Q: What does HSEsol give for BaZn2O3 (Cmc2_1)?
A: The magnetic moment per atom is 0.0 Bohr magnetons per atom.

Task: estimate the r2SCAN result for TaAlGe (Fdd2).
Answer: mean atomic volume 16 Å³/atom

Task: estimate the r2SCAN, with independent particles result for alpha-Sc.
Answer: 248 nm k value of the film 1.69 and thin-film refractive index (n) at λ = 248 nm 0.79

Q: What does Boltzmann equation in the hybrid HSE06 give for MgCd2Te3 (Imm2) (temperature: 300)?
A: The HSE06 lattice thermal conductivity κ_lat at 300 K, averaged over x, y and z is 5.39 W/m-K, the lattice thermal conductivity along the least conductive direction at 300 K (BTE, HSE06) is 5.00 W/m-K, the highest-to-lowest directional ratio of lattice thermal conductivity κl at 300 K obtained by solving the BTE with HSE06 is 1.15, the mean relative phonon linewidth at 300 K (BTE, HSE06) is 1.42 % and the wave-like tunneling fraction of κL at 300 K from the Boltzmann transport equation with HSE06 is 1.15 %.

Task: estimate the r2SCAN+U result for CaMn2O4 (Fddd).
Answer: bulk modulus B0 101 GPa

Task: estimate the r2SCAN result for the (10-10) surface of Hf3N (P6_322).
Answer: E_surf 2.3 J/m²

Q: What does r2SCAN give for Sc5HfN4 (C2/m)?
A: The elastic shear modulus is 109 GPa and the tensile modulus is 264 GPa.

Task: estimate the r2SCAN result for BaNi2Ge (Pmmn).
Answer: ρph(300 K) along the best-conducting direction (r2SCAN, SOC-corrected where applicable) 11.75 micro-ohm cm

Task: estimate the r2SCAN+D4 result for PtS2 (R-3m).
Answer: magnetic moment per atom 0.0 Bohr magnetons per atom

Task: estimate the r2SCAN result for ScNi2Si2 (I4/mmm).
Answer: spin polarization of the current (negative for minority spin) 0.00 %, lowest Drude plasma frequency in any crystal direction 4.45 eV, intraband plasma frequency maximised over crystal directions 6.26 eV, ρλ 9.1 10⁻¹⁶ Ω m², resistivity–mean free path product along the most favorable axis 6.6 10⁻¹⁶ Ω m² and worst-axis ρλ product 11.4 10⁻¹⁶ Ω m²

Task: estimate the r2SCAN result for Nb4GaC2 (P63/mmc) (spin-orbit: if heavy).
Answer: ρph(300 K) along the best-conducting direction (r2SCAN, SOC-corrected where applicable) 14.89 micro-ohm cm, resistivity anisotropy ρ_max/ρ_min (r2SCAN, with any spin-orbit correction) 7.22, Ziman resistivity ρe-ph at T = 77 K (r²SCAN plus SOC correction, if any) 2.22 micro-ohm cm, (1/ρ)(dρ/dT) of the phonon-limited resistivity at 300 K in r2SCAN with any SOC correction 0.420 % per K, r2SCAN Drude scattering time τ of electrons at 300 K, including any SOC correction 18.9 fs and r²SCAN intraband plasma frequency with spin-orbit coupling correction, if any 3.52 eV

Task: estimate the a fit to the RPA's screening (on r2SCAN's bands) result for Sr3GaN3 (P6_3/m).
Answer: inverse screening length 1.26 Å⁻¹

Q: What does Boltzmann equation in r2SCAN give for CaFeO4 (I4_1/a)?
A: The Wigner coherence term as a fraction of the total lattice thermal conductivity at 300 K (r2SCAN, Boltzmann transport) is 13.39 % and the mean relative phonon linewidth at 300 K (r2SCAN) is 2.8 %.

Q: What does MPB, on r2SCAN with the gap of HSE06 give for MgSn2O5 (Cmcm)?
A: The lower wavelength bound of a waveguide's anomalous-dispersion regime is 682 nm.

Q: What does Meep, on r2SCAN+rVV10 with the gap of HSE06 give for CuCd2InSe4 (I-42m)?
A: The wire-grid polarizer extinction ratio at 365 nm is 8.5 dB and the wire-grid polarizer transmittance at 365 nm is 77 %.

Q: What does HSE06, on the structure from r2SCAN+U give for Ba8Mn8O21 (Pm)?
A: The optical dielectric constant is 4.80.